Simulation summary

optB86b-vdW on r2SCAN geometries run on TiC (Fm-3m), Ge on Ti's site (remark: not checked against measurements) finished: dissolution energy of Ge with elemental bulk Ge and Ti as reference states = 6.11 eV
PBEsol on rescaled r2SCAN geometries run on Ni3Al (Pm-3m), interstitial P, most stable site, P next to 6 Ni, P taken from P2 gas (remark: not checked against measurements; run without spin, though r2SCAN would give the crystal moments) finished: solution energy E_sol excluding zero-point energy = -1.03 eV, solution energy E_sol with r²SCAN ZPE = -0.97 eV
RPBE on rescaled r2SCAN geometries run on hafnium (Hf) (P6₃/mmc), one boron atom captured by a single vacancy, 6-fold Hf-coordinated B, including the cost of creating the vacancy, α-rhombohedral B reference state (remark: not checked against measurements; a site further from the vacancy may bind it more) finished: solution energy E_sol excluding zero-point energy = 1.70 eV
PBEsol on r2SCAN geometries run on interstitial Mg in amorphous TaN, atom relaxed after insertion at the largest voids, unweighted mean over sites (remark: not checked against measurements; a learned potential made the glass; an estimate, as the glass settled further at some sites) finished: incorporation energy with respect to bulk Mg = 0.13 eV
PBEsol on rescaled r2SCAN geometries run on dinickel silicide (Ni₂Si) (Pnma), B at a vacancy trap on the Si sublattice, vacancy creation plus B insertion beside 9 Ni, B₂H₆ dissociating to supply B and give off H₂, removed Si at the pure element's chemical potential (remark: not checked against measurements) finished: solution energy E_sol excluding zero-point energy = 1.45 eV, solution energy E_sol with r²SCAN ZPE = 1.09 eV
r2SCAN+rVV10 on r2SCAN geometries run on an extra Co atom in amorphous Al2SiO5, charge +3, Fermi level at mid-gap, mean over cells' lowest sites (remark: not checked against measurements; a learned potential made the glass; charge or spin leaves the guest in some cells) finished: incorporation energy with respect to bulk Co = 4.18 eV, solution energy relative to a free Co atom = -0.71 eV
r2SCAN+rVV10 on rescaled r2SCAN geometries run on tungsten carbide (WC) (P-6m2), interstitial argon atom, preferred site, Ar(g) reference state (remark: not checked against measurements; the small cell strains the interstitial, raising its energy) finished: solution energy E_sol excluding zero-point energy = 16.43 eV, solution energy E_sol with r²SCAN ZPE = 16.50 eV
r2SCAN meta-GGA run on Pd2Si (P-62m), Mn on Si's site, the lowest of the inequivalent sites, rich limits set by the pure elements or spontaneous vacancies, ignoring other compounds (remark: not checked against measurements) finished: heat of solution of bulk manganese at the Pd-rich limit = -1.22 eV, heat of solution of bulk manganese at the Si-rich limit = 0.85 eV
rev-vdW-DF2 on r2SCAN+rVV10 geometries run on amorphous Zr2Al2O7, one H2 molecule, at one cell's lowest site, centred 2.38 Å from the nearest atom of the undisturbed glass, closest contact H to O 2.11 Å (remark: not checked against measurements; a learned potential made the glass; for the intact gas, which may also react with the glass) finished: ΔE_sol (free gas → dissolved state, negative if exothermic) = 0.21 eV
PBEsol on r2SCAN geometries run on interstitial Mo in amorphous MgSiO₃, defect charge 0, energetically preferred site of each cell, arithmetic mean over cells (remark: not checked against measurements; a learned potential made the glass) finished: incorporation energy with respect to bulk Mo = 4.81 eV, solution energy relative to a free Mo atom = -2.30 eV
RPBE on r2SCAN geometries run on an extra Sn atom in amorphous MoN, relaxed from the largest voids, mean over sites (remark: not checked against measurements; a learned potential made the glass) finished: incorporation energy with respect to bulk Sn = 1.76 eV
optB86b-vdW on r2SCAN geometries run on nickel disilicide (NiSi₂) (Fm-3m), copper-on-silicon substitution (remark: not checked against measurements) finished: dissolution energy of Cu with elemental bulk Cu and Si as reference states = -0.37 eV